Calculated properties

BiClCs4 (I41/amd) / r²SCAN+rVV10 / magnetic moment per atom 0.00 μB/atom
BiCd2O2(AsO4) (Cmc21) / r²SCAN / magnetic moment per atom 0.00 μB/atom
CdNaP (P63/mmc) / r²SCAN / magnetic moment per atom 0.00 μB/atom
H2O9Si4 (P21) / r²SCAN+rVV10 / magnetic moment per atom 0.00 μB/atom
Ag3Au5S4 (R-3m) / PBEsol / magnetic moment per atom 0.00 μB/atom
MnPd2 (Immm) / r²SCAN / magnetic moment per atom 0.00 μB/atom
AsBeCsSb (I4/mmm) / PBE / magnetic moment per atom 0.00 μB/atom
Mg2NiSn (F-43m) / r²SCAN / magnetic moment per atom 0.00 μB/atom
AsP3Y4 (R-3m) / r²SCANh / magnetic moment per atom 0.00 μB/atom
AsKSU (P4/nmm) / r²SCAN / magnetic moment per atom 0.50 μB/atom
AlSiTe4Tl (P2) / HSEsol / magnetic moment per atom 0.00 μB/atom
Au3CaGe (P4/nmm) / r²SCAN / magnetic moment per atom 0.00 μB/atom
KSbZn (P63/mmc) / r²SCAN+rVV10 / magnetic moment per atom 0.00 μB/atom
C5N10Sc2Zn2 (C2/m) / r²SCAN+D4 / magnetic moment per atom 0.00 μB/atom
RaSrSn (Pnma) / r²SCAN / magnetic moment per atom 0.00 μB/atom
AsBaNa (P-62m) / PBE / magnetic moment per atom 0.00 μB/atom
CsF3Fe (C2/c) / r²SCAN (remark: the magnetic order is undecided) / magnetic moment per atom 0.80 μB/atom; vs expt.: CsF3Fe (6H hexagonal perovskite, P63/mmc): saturation moment per atom = 0.262 μB (4.2 K)
cubic LiO2Rh / r²SCAN+rVV10 / magnetic moment per atom 0.00 μB/atom
Nb2O3I4 (C2) / r²SCAN+rVV10 / magnetic moment per atom 0.00 μB/atom
Ba3F10Fe2 (I4/mmm) / r²SCAN / magnetic moment per atom 0.00 μB/atom
FeZr3 (Cmcm) / PBE / magnetic moment per atom 0.00 μB/atom
Cr2F6K (P21/c) / HSE06 / magnetic moment per atom 0.00 μB/atom
cubic perovskite BaO3Si / r²SCAN / magnetic moment per atom 0.00 μB/atom
AlC4NSi4 (I-4) / r²SCANh / magnetic moment per atom 0.00 μB/atom
C4H8PO4N3 (P1) / r²SCAN+D4 / magnetic moment per atom 0.00 μB/atom
ScTi2Rh4Sb (P4/mmm) / r²SCAN / magnetic moment per atom 0.00 μB/atom
BBe2LiS4 (Pc) / PBE / magnetic moment per atom 0.00 μB/atom
Li2Mn4CdP4 (Pmm2) / r²SCAN / magnetic moment per atom 0.00 μB/atom
Cr3O8 (P21/c) / r²SCAN / magnetic moment per atom 0.00 μB/atom
AlC2NaO6 (R32) / HSE06 / magnetic moment per atom 0.00 μB/atom
Bi2Mg2Yb (P-3m1) / r²SCAN+rVV10 / magnetic moment per atom 0.00 μB/atom
Ho6Ir2Cd (P-6) / r²SCAN (remark: 4f moments left out; the magnetic order is undecided) / magnetic moment per atom 0.06 μB/atom